DFT results

Q: What does r²SCAN give for CuLi2AsO4 (space group #31)?
A: The mass per unit volume is 4.13 g/cc, the formation energy with respect to competing phases is 51 meV atom⁻¹ and the cohesive energy E_c is 4.29 eV per atom.

Q: What does optB86b-vdW give for BiLiO2 (space group #99)?
A: The mass per unit volume is 7.32 g/cc and the formation energy with respect to competing phases is 75 meV atom⁻¹.

Task: estimate the PBE result for InPd2Hf2 (space group #127).
Answer: mass per unit volume 11.74 g/cc, formation energy with respect to competing phases 10 meV atom⁻¹, cohesive energy E_c 5.13 eV per atom and electronic density of states at the Fermi level N(E_F) 0.52 per eV per atom

Task: estimate the r2SCAN+rVV10 result for ZnCoSe2 (space group I-42d).
Answer: mass per unit volume 5.40 g/cc, formation energy with respect to competing phases 22 meV atom⁻¹ and cohesive energy E_c 3.56 eV per atom